## fergusonite LuNbO4
an optimally tuned hybrid with spin-orbit coupling results
calculated E_gap: 5.79 eV

## SrGaGe [P63/mmc]
r²SCAN+rVV10 results
Wad on Cu(111) (r²SCAN+rVV10): 2.27 J/m²

## Y2Ga7 [C2/m]
r2SCAN meta-GGA results
volume per atom: 20.4 A^3/atom

## CsCl-type PrHg(100) deposited on cubic ZnGa2O4(100)
r²SCAN+rVV10 with HSE06 band edges results
remark: this method failed a lab check: a barrier's change between two metals on one substrate; 4f levels left out
electron Schottky barrier: 0.247 eV
hole Schottky barrier: 4.17 eV